| formula | space group | case | method | remark | bulk modulus K [GPa] | experimental value |
|---|---|---|---|---|---|---|
| SnZn$_2$SiAs$_3$P | P1 | - | MACE-MPA-0 (machine-learned potential) | - | 69 | - |
| Ba2CaB2Se5S | P1 | - | DFT-PBEsol | - | 37 | - |
| Hg$_2$Cd$_3$SeTe$_4$ | R3m | - | SevenNet-0 (machine-learned potential) | - | 35 | - |
| BiCdBaF | P4/nmm | - | PET-MAD-S 1.6 (machine-learned potential) | doubtful: the cell is unstable against strain in DFT | 35 | - |
| ScSbO$_4$ | P2$_1$/c | - | DFT-PBEsol | - | 184 | - |
| Cu$_6$NiPt | P4/mmm | - | EAM (force field) | - | 147 | - |
| Al$_2$Nb$_3$ZrC$_2$ | P3m1 | - | PET-OMAD-S (machine-learned potential) | - | 149 | - |
| NiRuW$_2$ | P4/mmm | - | DFT-PBEsol | - | 309 | - |
| GaAl$_2$BAs$_4$ | Pmm2 | - | GFN1-xTB (tight binding) | - | 76 | - |
| TiNiCuAl | P-6m2 | - | DFT-PBEsol | - | 157 | - |
| rock-salt ScP | - | - | PET-OMAD-S (machine-learned potential) | - | 101 | - |
| Ag$_2$LiGe | Fm$\bar{3}$m | - | PET-OMAD-S (machine-learned potential) | - | 77 | - |
| K$_3$H$_2$Cl | P$\bar{3}$m1 | - | PBEsol+D3(BJ)-ATM | - | 17 | - |
| RhAsTe | Pca2$_1$ | - | DFT-PBEsol | - | 136 | - |
| PbSbO$_2$F | P2$_1$/m | - | rVV10 | - | 28 | - |
| HfO2 | P42/nmc | at 5 GPa | PET-OMAD-S (machine-learned potential) | - | 216 | HfO2 (PbCl2 type, Pnma) at ambient pressure: bulk modulus = 340 GPa |
| Sr$_2$Ba$_2$P$_2$O | I4/mmm | - | DFT-HSE06 | - | 50 | - |
| HfZrAu2 | Pmmm | - | DFT-HSE06 | - | 139 | - |
| Co$_2$Mn | Fd$\bar{3}$m | - | DFT-PBEsol | - | 184 | - |
| CuCa$_2$O$_2$Cl | R$\bar{3}$m | - | DFT-PBEsol | - | 66 | - |
| NiCaSi$_2$ | R$\bar{3}$m | - | DFT-PBEsol | - | 91 | - |
| YCaB$_2$O$_6$ | R$\bar{3}$ | - | DFT-HSE06 | - | 99 | - |
| BaSb2O6 | P4/mmm | - | MACE-MPA-0 (machine-learned potential) | - | 136 | - |
| Ni$_2$PdIrSi$_2$ | P4mm | - | DFT-HSE06 | - | 239 | - |